At the DFT-HSE06 level, CaMg14CrO16 [Pmmm] shows a volume of 9.7 Å³ per atom.